Computed values

LDA gives MgV2Te4 (C2/m, No. 12) a largest single-site spin moment (m_max) of 1.922 μB.

r²SCAN gives InMnGaF6 (P312, No. 149) ((0001) in-plane biaxial strain of -3%) a largest single-site spin moment (m_max) of 4.411 μB, a strain energy Es of 8.330 meV per atom and an average in-plane normal stress (+ tensile, − compressive) of -2.680 GPa.

r²SCAN predicts that thortveitite-type cobalt pyroarsenate (10 GPa) has a largest single-site spin moment (m_max) of 2.639 μB.

r²SCAN gives Sr2K2NiO2Te2 (I4/mmm, No. 139) (remark: not the ground state) a largest single-site spin moment (m_max) of 1.656 μB.

OFR2 gives In2MnZnF6 (Fm-3m, No. 225) a largest single-site spin moment (m_max) of 4.564 μB.

TASK gives Mn2As2O7 (C2/m) (remark: not the ground state) a largest single-site spin moment (m_max) of 4.643 μB.

PBEsol predicts that Ca2FeO3 (Immm, No. 71) (in the Sr2FeO3 lattice) (remark: doubtful) has a largest single-site spin moment (m_max) of 2.386 μB.

PBE0 gives MgVI4 (R-3m, No. 166) (uniaxially strained by +1.2% along [11-20]) a largest single-site spin moment (m_max) of 2.837 μB.

r2SCAN+rVV10 predicts that ScNiF6 (R-3) (at 3 GPa) has a largest single-site spin moment (m_max) of 2.249 μB.

B3LYP predicts that KCoO2 (P4/nmm, No. 129) ((001) in-plane biaxial strain of +1%) (remark: not the ground state) has a largest single-site spin moment (m_max) of 2.868 μB, a strain energy Es of 1.616 meV per atom and an average in-plane normal stress (+ tensile, − compressive) of 1.717 GPa.

PBEsol gives gadolinium tantalate (P2/c, No. 13) ((001) in-plane biaxial strain of -1%) a largest single-site spin moment (m_max) of 6.870 μB, a strain energy Es of 2.159 meV per atom and an average in-plane normal stress (+ tensile, − compressive) of -2.804 GPa.

MVS gives nickel niobate (C2/m, No. 12) a largest single-site spin moment (m_max) of 1.727 μB.